crystal & symmetry & case & functional & average outward movement of the atoms coordinating the defect site [Å] & maximum change in position of a host atom [Å] \\
\hline
ordered Sc0.4In0.2Al0.4N & No. 160 & neutral Al vacancy defect (site 1 of 2), 40-atom supercell & PBEsol & 0.113 & 0.135 \\
Al6PAs4Sb & P3m1 & neutral As vacancy (site 3 of 4), 48-atom cell & PBE & -0.266 & 0.621 \\
In2YAlN4 & No. 156 & neutral Al vacancy defect, +1.5% biaxial epitaxial strain on (0001) (ordered-phase indexing), 32-atom simulation cell & PBE & 0.188 & 0.427 \\
VTaSe4 & No. 187 & neutral vanadium vacancy defect, 24-atom supercell & PBE+D3(BJ) & -0.005 & 0.076 \\
Ti2NbAlC2 & No. 156 & neutral antisite Nb on the Ti sublattice (site 4 of 4), 48-atom supercell & PBE & 0.025 & 0.034 \\
ordered Si0.5Ge0.5 & No. 1 & neutral Ge vacancy defect (site 1 of 4), 32-atom supercell & PBEsol & -0.303 & 0.339 \\
Cd6SSe3Te2 & No. 156 & neutral antisite Se on the Cd sublattice (site 1 of 6), 36-atom supercell & r2SCAN & 0.028 & 0.146 \\
pyrochlore Y2Mn2O7 & - & neutral Mn vacancy defect, 44-atom supercell & PBEsol & 0.182 & 0.224 \\
antiperovskite Ca3SnO & Pm-3m & neutral O vacancy, 35-atom cell & PBEsol & 0.066 & 0.066 \\
TaZrS4 & No. 10 & neutral Ta vacancy defect, 24-atom supercell & r²SCAN+D3(BJ) & 0.095 & 0.154 \\
HfTi2WSi8 & No. 6 & neutral Si vacancy defect (site 3 of 8), 24-atom supercell & LDA & -0.041 & 0.203 \\
ordered W0.5Mo0.5Al5 & No. 149 & neutral Al vacancy defect (site 2 of 5), 36-atom supercell & r2SCAN & -0.037 & 0.129 \\
ordered InP0.125As0.875 & No. 121 & neutral In vacancy defect (next to 3 As and 1 P), 32-atom supercell & PBEsol & -0.320 & 0.408 \\
Tl2WCl6 & No. 225 & neutral antisite W on the Tl sublattice, 36-atom supercell & PBE & -0.345 & 0.355 \\
Ga2AlAsSb2 & Imm2 & neutral Ga vacancy (next to 4 Sb), 30-atom cell & PBE & -0.377 & 0.392 \\
Li2IrReO6 & No. 148 & neutral Li vacancy defect, 40-atom supercell & PBE & 0.111 & 0.128 \\